r2SCAN+U predicts that a randomly mixed alloy of CaTi₀.₆₂₅V₀.₃₇₅O₃ (space group Pnma) has an average sphere-integrated spin moment magnitude per V atom of 0.76 Bohr magnetons.

r2SCAN+rVV10 gives the (21-34) surface of SrCaTe2 (space group R-3m) (ending in SrCaTe2 over SrCaTe2, from the bulk band edges) an ionisation energy of 4.70 eV.